N12 predicts that NpBr3 (space group P63/m) has a maximum local spin moment of 3.959 μ_B. r2SCAN+rVV10 gives the (11-20) surface of HCoOCl (space group P63mc) (8.2 Å film) a maximum local spin moment of 2.632 μ_B. GGA-PBEsol gives an Au_Cu center (site 1 of 2) in triclinic Cu₃Nb₂O₈ (space group P1̄, triclinic) (1 of 6 replaced) (remark: not the ground state) a maximum local spin moment of 0.577 μ_B. HSE gives the (10-10) surface of RbVBr3 (space group P63/mmc) (12.7 Å film) a maximum local spin moment of 2.675 μ_B. vdW-DF-C09 predicts that the monoclinic BaCoO₅Ta(010) surface (space group C2/c, monoclinic) (9.5 Å thick layer) has a maximum local spin moment of 2.970 μ_B. r²SCAN predicts that a (110) film of ErPd2Sn (about 9 Å thick, with Li for the outermost Er) has a maximum local spin moment of 2.853 μ_B. HSE predicts that monoclinic Co₈Pt₃ (space group C2/m, monoclinic) (remark: doubtful: the cells may be in different spin or electronic states, so their differences needn't come from the stated change) has a maximum local spin moment of 2.220 μ_B. HISS gives a 2D form of monoclinic CoMnO₄ (space group C2/m, monoclinic) (2 ML) a maximum local spin moment of 2.829 μ_B. r²SCAN gives a V_Ge⁰ center (site 9 of 14) in rhombohedral ordered Sn₀.₀₆₂₅Ge₀.₈₇₅Si₀.₀₆₂₅ (space group R3m, rhombohedral) (supercell size: 48 atoms) a maximum local spin moment of 0.000 μ_B. Measurements on Bi2CuO4 (P4/ncc) find an ordered moment of 0.63 μB (for Cu, very low temperature). DFT-LDA predicts that kusachiite (Bi₂CuO₄) (remark: not the ground state) has a maximum local spin moment of 0.000 μ_B. TM predicts that a Tlᵢ⁰ center in cubic Br₆Fr₂ScTl (space group Fm3̄m, cubic) (supercell size: 30 atoms) (remark: doubtful) has a maximum local spin moment of 0.246 μ_B. r2SCAN+rVV10 predicts that the hexagonal Br₃CsMn(101̄0) surface (space group P6₃/mmc, hexagonal) (6.5 Å thick layer) (remark: not the ground state) has a maximum local spin moment of 4.603 μ_B. HSE12 gives a F_O center (site 4 of 7) in triclinic Ge₂Na₂O₇Zr (space group P1̄, triclinic) (1 of 14 replaced) (remark: doubtful: differences from other cells or methods may come from unequal k-meshes, smearings or other settings) a maximum local spin moment of 0.357 μ_B. DFT-LDA gives triclinic CoF₈Mg₂Zn (space group P1̄, triclinic) a maximum local spin moment of 2.603 μ_B. r²SCAN gives a slab cut parallel to the (112̄0) plane of FeO₂Pt (~8 Å thick, indexed on the ordered crystal's axes, outermost Fe replaced by Co) a maximum local spin moment of 3.755 μ_B. r²SCAN gives a Ru_W center in tetragonal O₃W (space group P4̄2₁m, tetragonal) (1 of 8 replaced) (remark: doubtful) a maximum local spin moment of 0.864 μ_B.